Formula; Space group; System; Method; ΔE relative to Pmma [meV/atom]
6H-SiC; No. 186; P63mc before relaxation; PBE+D3; -810.0
ordered Si0.5Sn0.5; No. 225; -; DFT-PBEsol; -57.97